Calculated properties

Within PBEsol, Ga2BaGe2 (#139) is found to have a logarithmic average phonon frequency ω_log of 11.7 meV, a London penetration depth λ_L in the clean limit of 38 nm, a clean-limit coherence length of 1341 nm and an electron–phonon coupling constant times mean square phonon energy of 99 meV².